Computed values

When the (100) surface of TiMo2RuN2 (Imm2) (6.3 Å film) is calculated with r²SCAN+rVV10 (remark: doubtful: it includes the strain energy of another functional's geometry), the γ$_{surf}$ is 2.18 J m⁻². We ran PET-OMat-S (machine-learned potential) on the (110) surface of zinc-blende AlAs (F-43m) (18.2 Å film) and found that its γ$_{surf}$ is 0.71 J m⁻². We ran SevenNet-l3i5+D3(BJ) (machine-learned potential) on the (010) surface of Ti2SnGeO8 (Immm) (9.8 Å film) and found that its γ$_{surf}$ is 1.28 J m⁻². When the (11-20) surface of Ti2OS2 (P-6m2) (8.4 Å film) is calculated with DFT-PBE (remark: doubtful: it includes the strain energy of another functional's geometry), the γ$_{surf}$ is 0.84 J m⁻². We ran WC on orthorhombic NbZrP(001) (Pnma) (t$_{film}$ = 16.5 Å) (remark: doubtful: it includes the strain energy of another functional's geometry) and found that its γ$_{surf}$ is 2.34 J m⁻². When monoclinic Ga$_{3}$InAs$_{4}$(010) (Cm) (t$_{film}$ = 4.1 Å) is calculated with SevenNet-l3i5+D3(BJ) (machine-learned potential), the γ$_{surf}$ is 0.62 J m⁻². We ran DFT-r2SCAN on C54 titanium disilicide(001) (Fddd) (t$_{film}$ = 10.6 Å) and found that its γ$_{surf}$ is 2.01 J m⁻². When the (10-10) surface of wurtzite MgTe (P63mc) (12.0 Å film) is calculated with PET-OMAD-S+D3(BJ) (machine-learned potential), the γ$_{surf}$ is 0.50 J m⁻². We ran DFT-PBEsol on rock-salt calcium selenide(001) (Fm$\bar{3}$m) (t$_{film}$ = 5.9 Å) and found that its γ$_{surf}$ is 0.42 J m⁻². When zinc-blende ZnS(110) (t$_{film}$ = 9.6 Å) is calculated with RPBE (remark: doubtful: it includes the strain energy of another functional's geometry), the γ$_{surf}$ is 0.40 J m⁻². We ran SevenNet-l3i5 (machine-learned potential) on the (11-20) surface of TaNb3N4 (P-6m2) (7.4 Å film) and found that its γ$_{surf}$ is 1.86 J m⁻². When tetragonal Ti$_{4}$CN(100) (I$\bar{4}$m2) (t$_{film}$ = 6.2 Å) is calculated with DFT-PBEsol, the γ$_{surf}$ is 2.06 J m⁻². When the (100) surface of MnFeNi2 (I-4m2) (5.3 Å film) is calculated with PET-OMat-S (machine-learned potential), the γ$_{surf}$ is 2.29 J m⁻². When monoclinic AlCuNi(010) (Cm) (t$_{film}$ = 8.2 Å) is calculated with AM05 (remark: doubtful: it includes the strain energy of another functional's geometry), the γ$_{surf}$ is 2.19 J m⁻². We ran DFT-r2SCAN on the (100) surface of CoNiAl2 (P21) (9.1 Å film) (remark: doubtful: it includes the strain energy of another functional's geometry) and found that its γ$_{surf}$ is 2.00 J m⁻². When rhombohedral HgGeSb$_{2}$(11$\bar{2}$0) (R3m) (t$_{film}$ = 6.7 Å) is calculated with MACE-MPA-0 (machine-learned potential), the γ$_{surf}$ is 0.19 J m⁻². Experiment gives Pt (Fm-3m) a mean surface energy of 2.28 J/m² (polycrystal). We ran DFT-PBEsol on fcc platinum(110) (t$_{film}$ = 4.2 Å) and found that its γ$_{surf}$ is 2.40 J m⁻². When the (111) surface of Cs2TiCl6 (Fm-3m) (17.6 Å film) is calculated with revTPSS (remark: doubtful: it includes the strain energy of another functional's geometry), the γ$_{surf}$ is 0.03 J m⁻². We ran DFT-PBE on the (010) surface of TiPtNiAl3 (Amm2) (7.8 Å film) (remark: doubtful: it includes the strain energy of another functional's geometry) and found that its γ$_{surf}$ is 1.75 J m⁻². When trigonal ZnMg$_{2}$O$_{3}$(10$\bar{1}$0) (P$\bar{3}$m1) (t$_{film}$ = 5.2 Å) is calculated with DFT-PBEsol, the γ$_{surf}$ is 2.33 J m⁻². We ran MACE-MPA-0 (machine-learned potential) on pyrite-type rhodium ditelluride(001) (t$_{film}$ = 6.4 Å) and found that its γ$_{surf}$ is 0.45 J m⁻². When monoclinic PtCoSi$_{2}$(001) (P2$_{1}$) (t$_{film}$ = 9.6 Å) is calculated with DFT-PBE, the γ$_{surf}$ is 1.07 J m⁻². When monoclinic Cd$_{2}$MgSeTe$_{2}$(010) (Cm) (t$_{film}$ = 11.2 Å) is calculated with DFT-PBE (remark: doubtful: it includes the strain energy of another functional's geometry), the γ$_{surf}$ is 0.25 J m⁻². We ran MACE-MPA-0 (machine-learned potential) on the (100) surface of FeNiB2 (Pmn21) (9.2 Å film) and found that its γ$_{surf}$ is 2.49 J m⁻².